First-principles data

Within r2SCAN+rVV10, the ligand transfer O* + CCl4 → O-CCl3* + Cl*, which hands Cl to a top Ti atom (originally bonded to 5 O) on pristine rutile TiO2(110) (1.15 nm² surface cell) (remark: sensitive to the slab's thickness; the saddle may be that of another motion) is found to have a Bader charge of the reacting Ti atom at the transition state of 2.34 e, a Bader charge of the reacting O atom at the transition state of -1.10 e, a Bader charge of the reacting C atom at the transition state of 0.51 e and a Bader charge of the reacting Cl atom at the transition state of -0.63 e.